gas-phase dissociation Ta(O)Me2 → Ta(O)Me + CH3; PBE0-D3(BJ)//ωB97X-D3(BJ) (remark: not checked against measurements); D_0: 3.36 eV